Calculations on the B-for-Si substitution at an undercoordinated Si site (three Si–N back bonds, one dangling bond) near the interface in SiO$_{2}$-capped Si$_{3}$N$_{4}$ (a-Si$_{3}$N$_{4}$ side of interface 1, d = 6.8 Å) with TASK (remark: one site in one model; a metastable level in HSE06; the carrier is trapped on other atoms nearby; the same calculation in HSE06 missed its lab check) yield a (-1/-2) charge transition level above the VBM of amorphous Si$_{3}$N$_{4}$ of 2.04 eV.
With hybrid DFT (HSE06), we obtain for a silicon vacancy (V_Si) in the vicinity of the Si(111)-Si$_{3}$N$_{4}$ interface (7.0 Å from interface 1 into the Si, bonded to 4 Si atoms) (remark: one site in one model; one charge is only metastable; this method missed its lab check) a (+1/0) charge transition level above the VBM of amorphous Si$_{3}$N$_{4}$ of 1.37 eV and a trap level (+1/0) below E$_{C}$ of a-Si$_{3}$N$_{4}$ of 3.08 eV.